Simulation summary

According to transition-state theory on rev-vdW-DF2//r2SCAN+rVV10, the reaction H* + H* → H2(g) (recombinative desorption) at two bonded surface atoms (Ga-H and N-H) on (101̄0)-oriented GaN with an otherwise clean surface and +3.0% in-plane biaxial strain (1.40 nm² simulation cell) (remark: r2SCAN+rVV10 missed its lab check on barriers) has a log10(k/s⁻¹) at 700 °C of 2.1, a log10(k/s⁻¹) at 900 °C of 4.0 and a log10(k/s⁻¹) at 1100 °C of 5.4.
According to DFT-r2SCAN, Fe replacing Ga in beta-Ga₂O₃ (charge-state-specific ground-state geometry) (remark: the spin is unsure; the supercell may bias an open shell's anisotropy; not checked against measurements) has a biaxial strain coefficient of the formation energy ((001) plane, tensile strain positive) in charge state +1, Fermi energy at the valence-band maximum of 28 meV/% and a slope of defect formation energy vs. tensile strain, uniaxial stress along [100], charge +1, Fermi level at the valence band edge of 31 meV/%.
At the LAK on r2SCAN geometries level, a Ga atom (bonded to 4 O; 3.67 Å from the defect) at an O vacancy (charge +2; the missing O was bonded to 2 Ga and 1 Zn; nearest metals Zn at 1.7 Å, Ga at 2.6 Å, Ga at 2.8 Å, Ga at 3.6 Å and Ga at 3.7 Å) in reduced-density amorphous InGaZnO₄ (ρ = 5.24 g cm⁻³) (remark: such values missed their lab check; a learned potential made the glass; includes a lasting rearrangement of the glass) shows a gallium-71 quadrupolar coupling C_Q of 22.7 MHz.
At the RPBE level, a single F adatom on Ir(111) (remark: not checked against measurements) shows an adsorption energy referenced to the isolated gas-phase atom (negative if bound) of -3.165 eV.
According to ωB97M-V/SMD//B3LYP-D4, aqueous-phase SiH(SiH₃)₂-OH (starting structure, before any attack on the bond at the dash) has a Wiberg index of the scissile Si–O bond to the leaving group of 0.74, an IAO charge on the central Si atom of 0.70 e, a partial charge on the leaving oxygen from intrinsic atomic orbital analysis of -0.91 e, a HOMO energy of -9.280 eV and an ε_LUMO (orbital may be diffuse) of 0.769 eV.
At the ωB97X-D3(BJ) level, gaseous SiHFCl2⁻ (doublet, anion of: dichlorofluorosilane) shows a zero-point energy of 0.359 eV, an ω_min (harmonic) of 140 cm^-1 and a maximum harmonic vibrational wavenumber of 2158 cm^-1.
According to B2GP-PLYP-D3(BJ)//ωB97X-D3(BJ), the gas-phase dissociative electron attachment e⁻ + Hf(iPr)Cl3 → Hf(iPr)Cl2 + Cl⁻ (remark: not checked against measurements) has a 0 K thermochemical limit for the reaction of 2.03 eV.
According to DFT-r2SCAN, an In atom (neighbours O at 2.12, 2.14, 2.17, 2.24 and 2.45 Å; nearest metal Ga at 3.09 Å; 2.21 Å from the defect) with the most spin in its sphere at an O vacancy (charge +1; the missing O was bonded to 2 In and 2 Ga; nearest metals Ga at 2.1 Å, In at 2.2 Å, In at 2.2 Å, Ga at 2.6 Å and Ga at 3.1 Å) in amorphous In-Ga-O with In:Ga = 1:5 (remark: not checked against measurements; a learned potential made the glass; this method's Ga and In couplings were 30 to 70% too small in two measured radicals; the isotropic part lacks core polarization; this form is never the stable one in HSE06) has an A_iso(¹¹⁵In) of 2028 MHz, a ¹¹⁵In HFCC (smallest-magnitude principal component) of 1988 MHz, an A_mid(¹¹⁵In) (hyperfine principal value of intermediate magnitude) of 1989 MHz and a ¹¹⁵In hyperfine interaction along the principal axis of strongest coupling of 2106 MHz.
According to HSE06 on r2SCAN+rVV10 geometries, B3 (zinc blende) Al₀.₆₇Sc₀.₃₃N containing 12.5 at.% substitutional Ca (cation-site basis) and 4.17% compensating V_N (N-site basis) (0 GPa, Al₂₆Sc₁₆Ca₆N₄₆ quasirandom supercell, single configuration) (remark: not checked against measurements) has an energy difference from the wurtzite phase, E − E_wurtzite of 156.7 meV per formula unit.
According to a collision-limit estimate on ωB97M-V//PBE0-D3(BJ), the gas-phase reaction GaBr3(OMe2) → GaBr3 + Me2O (remark: not checked against measurements) has an upper bound on log10(k∞/s⁻¹) at 200 °C of 7.5, an upper bound on log10(k∞/s⁻¹) at 300 °C of 9.3 and an upper bound on log10(k∞/s⁻¹) at 400 °C of 10.6.
According to r2SCAN+rVV10, Hf(MeCp)2Me(OMe) adsorbed on TiN(111), with a full layer of NH in the places of the next N (molecular adsorbate, areal density 0.68 nm⁻²) (remark: an idealized termination) has a slab deformation energy of 0.05 eV, a ΔE_def of the adsorbate of 0.05 eV, an adsorbate-surface interaction energy E_int at the adsorbed geometry of -0.96 eV and a nonlocal dispersion component of E_ads of -0.71 eV.
At the B2GP-PLYP-D3(BJ)//ωB97X-D3(BJ) level, gaseous RuI3⁺ (quintet, cation of: ruthenium triiodide) (remark: a ground state's spin is unsure) shows an electronic energy difference (triplet minus quintet) of 0.07 eV.
According to DD-PBE0 on HSE06 geometries, the vacancy-O pair (V_C–O_C) in beta-SiC (3C polytype, charge +1, spin 1/2, about Cs symmetry, nucleus: C with 4 Si at 1.87 to 2.02 Å, 3.42 Å from the atom with the most spin, mean of 2 alike) has a carbon-13 contact hyperfine coupling of 39.6 MHz, a dipolar ¹³C hyperfine coupling constant T (A∥ = a_iso + 2T) of 4.78 MHz and a N↑ − N↓ in the atom's Voronoi cell of 0.050 electrons.
According to LAK ΔSCF on r2SCAN geometries, a Zn atom (with a share of the trapped electrons; neighbours O at 1.95 and 2.09 Å; nearest metal Ga at 2.49 Å; 1.45 Å from the defect) at an O vacancy (charge 0; the missing O was bonded to 1 Ga and 2 Zn; nearest metals Zn at 1.4 Å, Ga at 1.5 Å, Zn at 2.2 Å, Ga at 3.2 Å and Ga at 3.5 Å) in amorphous Ga-Zn-O with Ga:Zn = 1:2 (remark: not checked against measurements; a learned potential made the glass) has a ΔBE(Zn 2p) relative to the Zn mean in the defect-free film of 0.37 eV.
According to RPBE//rev-vdW-DF2, the surface reaction Al(CH₃)₂(ads) + ScI₃(ads) → Al(CH₃)₂I(ads) + ScI₂(ads) on Al/Sc-terminated Al₃Sc(111) (remark: the saddle is only one stage's, and another may be higher; the barrier may be too low, as DFT didn't follow the whole path; DFT didn't follow the whole path; the top lies below the separated reactants or products) has an activation barrier with respect to the separately adsorbed reactants of 0.68 eV.
According to DFT-r2SCAN, Fe on Sr's site in cubic SrTiO3 (Pm-3m) has a d_min(Fe–O), q = -1 of 2.07 Å and a Fe dopant offset from the lattice site at q = -1 of 1.02 Å.
According to r2SCAN + Boltzmann transport with a constant mean free path, ThCr2Si2-type SrPd₂Sb₂ (DFT-r2SCAN optimised crystal structure) (remark: this method missed its lab check; the bands' parts of the mean Hall coefficient nearly cancel, so unequal scattering could change even its sign) has a low-field Hall coefficient R_0 for H ∥ a at T = 295 K of 1.25 ×10⁻¹⁰ m³/C, an ordinary Hall coefficient R_0 in the low-field limit (T = 295 K, H ∥ c, negative for electrons) of -0.951 ×10⁻¹⁰ m³/C and a directionally averaged low-field Hall coefficient R_0 at T = 295 K of 0.513 ×10⁻¹⁰ m³/C.
According to DFT-PBEsol, S interstitial at the 1/2⟨111⟩ screw dislocation in cubic Mo (Im3̄m) (b = 1/2⟨111⟩, ξ ∥ ⟨111⟩, defect repeated periodically every 8.1 Å along the line) has a shortest bond length of S at the dislocation core of 2.26 Å, a net charge of S at the dislocation core from Löwdin population analysis of 0.26 e, a distance of the lowest-energy site from the dislocation core centre of 1.4 Å and a Voronoi excess volume of its most favourable core site before segregation of 2.8 %.
According to rev-vdW-DF2//r2SCAN+rVV10, the reaction Ru(tmm)(CO)3 → Ru(tmm)(CO)2* + CO (Ru(tmm)(CO)3 = tricarbonyl(trimethylenemethane)ruthenium) at a full inhibitor layer of trimethoxy(phenyl)silane (bound by SiPh(OMe)3 + H* → SiC8H11O2* + CH4O; 2.1 per nm²), less one molecule per cell, on amorphous SiO2 with 4.1 OH per nm² (1.45 nm² cell) (remark: not checked against measurements; one patch of a glass that a learned potential made; the reference layer relaxed to a lower form; the slab has a lower form) has a final-state energy with products adsorbed, relative to reactants at infinite separation of 0.73 eV and a ΔE, separated reactants → separated products of 0.84 eV.
At the rev-vdW-DF2 level, the band of the bend of SiH bonded to three Si (6 modes per cell) at the reacting site before the step SiH2Cl* → SiH* + HCl(g) (at two bonded surface atoms (Si-SiH2Cl and Si-H)) on H-terminated Si(110) (apart from the reaction site) (slab model with a cell area of 1.3 nm²) shows an intensity-weighted average harmonic wavenumber of 608 cm^-1.
According to B2GP-PLYP-D3(BJ)//ωB97X-D3(BJ), the YFCl + Cl channel of gas-phase YFCl₂ dissociation (remark: not checked against measurements) has a bond dissociation energy D_0 of 5.23 eV.
According to LAK on r2SCAN geometries, a Zn atom (bonded to 4 O at 1.92 to 2.01 Å) in amorphous In-Ga-Zn-O (In:Ga:Zn = 3:1:1) (defect-free quenched configuration #4) (remark: such values missed their lab check; a learned potential made the glass) has a C_Q (e²qQ/h) of ⁶⁷Zn of -18.3 MHz.
At the HSE06 on r2SCAN geometries level, In-doped ZnO (P63mc, 2.08% of Zn sites substituted, 8.8×10²⁰ cm⁻³) (periodically repeated neutral dopants, lattice constants fixed at the undoped r2SCAN values, no SOC) (remark: not checked against measurements) shows a penetration of the Fermi level into the rigid conduction band of the undoped host filled with as many electrons of 1.011 eV and a density of states at the Fermi energy for a rigid-band model of the pristine host with equal electron density of 1.7e+21 per eV per cm³.
According to optB88-vdW//rev-vdW-DF2, c-C(CHCH₃)CHCH(O)CHCH/Ru(101̄1) (remark: the same calculation in rev-vdW-DF2 missed its lab check) has a reaction energy to form it from the gases CH₄, H₂O and H₂ of 4.93 eV.